formula	system	theory	remark	Hf 4f7/2 core-level shift with respect to the substrate line [eV]
bare, unpassivated (001) surface of the monoclinic polymorph of HfO$_{2}$	surface Hf atom (bonded to 5 O and H; 0.9 Å below the adsorbate-free surface's top heavy atom) beside intact adsorbed GeH4, coverage 0.95 per nm²	HSE06 ΔSCF on r²SCAN+rVV10 geometries	its lab check passed, but had no case like this; the surface is metastable, as it has a lower form; at best metastable, as a reacted form is lower; less sure for a transition metal in a compound	0.02